r2SCAN-D4//ωB97X-D3(BJ) gives the gas-phase dissociative ionization e⁻ + Mg(iPr)Cl → MgCl + iPr⁺ + 2 e⁻ (remark: not checked against measurements) a thermochemical threshold at 0 K of 9.26 eV. r²SCAN predicts that oxygen-vacancy–hydrogen complex near the interface of an amorphous HfO$_2$ film on amorphous In$_3$GaZn$_2$O$_8$ (d$_{int}$ = 0.5 Å (in a-In$_3$GaZn$_2$O$_8$, from interface #2)) (remark: one site in one model; the passivant doesn't stay bonded at the defect; this method missed its lab check) has a r(O-H) at charge +3 of 0.997 Å, a harmonic O-H stretch wavenumber, charge state +3 of 3067 1/cm, a fundamental O-H stretch frequency (anharmonic), charge state +3 of 2645 1/cm, a harmonic vibrational frequency of the O-D stretch, charge +3 of 2233 1/cm and an anharmonic O-D stretching frequency, charge state +3 of 2017 1/cm. r²SCAN predicts that Al–vacancy pair on the Mo sublattice in Al$_8$Mo$_3$ (space group C2/m) (lattice parameter β = 101 deg) (remark: not checked against measurements; a lower path may exist; uses lower magnetic states in which it wasn't relaxed) has an a-axis migration volume of 6.9 Å^3 and a magnitude of the imaginary frequency at the saddle point for migration along a of 4.8 THz. LAK on r2SCAN geometries gives an O atom (bonded to 1 In, 1 Ga and 1 Zn; 3.14 Å from the defect) at an O vacancy holding one H (charge -1; as H on metal; the missing O was bonded to 2 Ga and 1 Zn; nearest metals Ga at 1.6 Å, Zn at 1.7 Å, Ga at 2.1 Å, Ga at 3.1 Å and Zn at 3.5 Å) in non-crystalline InGaZnO$_4$ formed by cooling at 3 kelvin per picosecond (remark: such values missed their lab check; a learned potential made the glass; it may ionize in a larger cell; metals trap two of the electrons, and in HSE06 such forms are almost never as stable as charge +1) a C_Q (e²qQ/h) of ¹⁷O of -3.09 MHz.